MgHf2Co3 (P4/mmm, tetragonal)
functional: r2SCAN
computed band gap with spin-orbit coupling: 0.00 eV

Cs4La3ErS8 (R-3m, rhombohedral)
functional: r²SCAN+rVV10
nearest neighbours (Er–S): 2.78 Å
nearest neighbours (La–S): 2.89 Å
nearest neighbours (Cs–S): 3.48 Å